Simulation summary

When HfCl4 adsorbed on a full inhibitor layer of aniline (bound by aniline + OH* → C6H6N* + H2O; 4.6 per nm²) on hydroxylated m-HfO2(-111) (2.3 terminal OH/nm², 2.3 bridging OH/nm²) (in-plane cell area 1.31 nm²) is calculated with optB88-vdW//r2SCAN+rVV10 (remark: not checked against measurements), the adsorption energy of the intact molecule, negative when bound is -0.46 eV.

We ran r2SCAN+rVV10 on tricarbonyl(2,3-dimethylbutadiene)ruthenium adsorbed on TiN(111), with a full layer of O in the places of the next N, and H on one O in three (0.93 nm² cell) (remark: not checked against measurements) and found that its adsorption energy of the intact molecule, negative when bound is -0.85 eV.

We ran rev-vdW-DF2//r2SCAN+rVV10 on HfCl4 adsorbed on a full inhibitor layer of (dimethylamino)dimethyl(3,3,3-trifluoropropyl)silane (bound by SiMe2(C2H4CF3)(NMe2) + H* → SiC5H10F3* + C2H7N; 2.1 per nm²), less one molecule per cell, on non-crystalline SiO2 with 4.1 surface OH groups per square nanometer (in-plane cell area 1.45 nm²) (remark: not checked against measurements; one patch of a glass that a learned potential made; the slab has a lower form) and found that its adsorption energy of the intact molecule, negative when bound is -0.71 eV.